DFT results

1. Co(iPr-amd)2 adsorbed on Si-terminated CoSi2(111) precovered with 2.0 N(CH3)2 per nm², 1.49 nm² cell, iPr-amd: N,N'-diisopropylacetamidinate: optB88-vdW//rev-vdW-DF2 (remark: the same calculation in rev-vdW-DF2 missed its lab check on clean surfaces) E_ads (negative if bound) -1.78 eV
2. HCOOH adsorbed on Ru(0001) precovered with 4.9 C2H5 per nm², 1.02 nm² cell: r2SCAN+rVV10//rev-vdW-DF2 (remark: the same calculation in rev-vdW-DF2 missed its lab check on clean surfaces; the layer has a lower arrangement that the search missed; the search may have missed a lower arrangement of the layer) E_ads (negative if bound) -0.89 eV, change in adsorbate binding energy from the clean surface (positive = weakened, negative = strengthened) 0.13 eV
3. adsorbed SiH2I2 on tetragonal MoSi2(112) (Si termination, 8.1 Cl/nm² preadsorbed), 1.24 nm² surface supercell: r2SCAN+rVV10//rev-vdW-DF2 (remark: the same calculation in rev-vdW-DF2 missed its lab check on clean surfaces; the surface itself rearranges; the layer has a lower arrangement that the search missed; may include a further rebuilding of the surface) E_ads (negative if bound) -0.48 eV, change in adsorbate binding energy from the clean surface (positive = weakened, negative = strengthened) 0.16 eV
4. CH3CH2OH adsorbed at Rh(111) with 2.5 nm⁻² of pre-adsorbed Me-amd, 1.57 nm² cell, Me-amd: N,N'-dimethylacetamidinate: r2SCAN+rVV10//rev-vdW-DF2 (remark: the same calculation in rev-vdW-DF2 missed its lab check on clean surfaces; the slab's lower magnetic state isn't used) E_ads (negative if bound) -0.94 eV
5. clean beta-phase Si3N4(0001) substrate after SiF4 adsorption, coverage 0.67 × 10¹⁴ cm⁻², molecular state: RPBE-D3//r2SCAN+rVV10 (remark: not checked against measurements; partly dissociated, with a bond stretched by over 18%; the surface is metastable, as it has a lower form; at best metastable, as a reacted form is lower in r2SCAN+rVV10) adsorption energy E_ads (negative = exothermic) -0.39 eV
6. Ru(chd)(CO)3 adsorbed on Al-terminated RuAl(100) precovered with 16.1 H per nm², 1.61 nm² cell, chd: 1,3-cyclohexadiene: RPBE//rev-vdW-DF2 (remark: the same calculation in rev-vdW-DF2 missed its lab check on clean surfaces) E_ads (negative if bound) 0.00 eV, change in adsorbate binding energy from the clean surface (positive = weakened, negative = strengthened) -0.28 eV
7. TiBr4 on the fully Si–H terminated Si(111) surface, coverage 0.87 × 10¹⁴ cm⁻², molecular state: RPBE-D3//r2SCAN+rVV10 (remark: not checked against measurements) adsorption energy E_ads (negative = exothermic) -0.42 eV
8. SiH3N(CH3)2 adsorbate on the Co/Si-terminated CoSi(100) slab with a pre-existing Si adlayer of 13.7 atoms nm⁻², 1.17 nm² surface supercell: optB88-vdW//rev-vdW-DF2 (remark: the same calculation in rev-vdW-DF2 missed its lab check on clean surfaces) E_ads (negative if bound) -1.00 eV
9. ZrCp(NMe2)3 adsorbed on bare hexagonal La2O3(0001), coverage 0.83 × 10¹⁴ cm⁻², molecular state: rev-vdW-DF2//r2SCAN+rVV10 (remark: not checked against measurements) adsorption energy E_ads (negative = exothermic) -1.85 eV
10. RuCl2(CO)3 on H-precovered (10.3 H/nm²) Ru/Si-terminated CsCl-type RuSi(110), 0.97 nm² surface supercell: r2SCAN+rVV10//rev-vdW-DF2 (remark: the same calculation in rev-vdW-DF2 missed its lab check on clean surfaces) E_ads (negative if bound) -2.65 eV, change in adsorbate binding energy from the clean surface (positive = weakened, negative = strengthened) 0.72 eV
11. TaF5/monoclinic HfO2(-111) adsorption system, bare surface, coverage 0.76 × 10¹⁴ cm⁻², molecular state: r2SCAN+rVV10 (remark: not checked against measurements; counts from the monomer, though the vapour can be largely dimers; at best metastable, as a reacted form is lower in r2SCAN+rVV10) adsorption energy E_ads (negative = exothermic) -3.58 eV
12. trisilylamine adsorbed on bare wurtzite ZnO(10-10), coverage 0.75 per nm², intact: r2SCAN+rVV10 (remark: not checked against measurements; at best metastable, as a reacted form is lower in r2SCAN+rVV10) adsorption energy E_ads (negative = exothermic) -1.32 eV
13. HCOOH adsorbed on the clean InP(110) surface, coverage 0.68 × 10¹⁴ cm⁻², molecular state: HSE06-D3//r2SCAN+rVV10 (remark: the same calculation in r2SCAN+rVV10 missed its lab check) adsorption energy E_ads (negative = exothermic) -0.96 eV
14. MoOCl4* on Al-precovered Mo(110), 14.3 Al nm⁻², 1.12 nm² surface supercell: r2SCAN+rVV10//rev-vdW-DF2 (remark: the same calculation in rev-vdW-DF2 missed its lab check on clean surfaces; it may split as it lands) E_ads (negative if bound) -5.02 eV
15. ClF3 adsorbed on hydroxylated bixbyite In2O3(111), with 3.4 bridging OH per nm², coverage 0.56 per nm², intact: rev-vdW-DF2//r2SCAN+rVV10 (remark: not checked against measurements; partly dissociated, with a bond stretched by over 18%; at best metastable, as a reacted form is lower in r2SCAN+rVV10) adsorption energy E_ads (negative = exothermic) -1.65 eV
16. SiMe3Cl adsorbed on bare monoclinic ZrO2(001), coverage 0.93 × 10¹⁴ cm⁻², molecular state: HSE06-D3//r2SCAN+rVV10 (remark: not checked against measurements; the surface is metastable, as it has a lower form; at best metastable, as a reacted form is lower in r2SCAN+rVV10; a bond of the surface opens) adsorption energy E_ads (negative = exothermic) -1.57 eV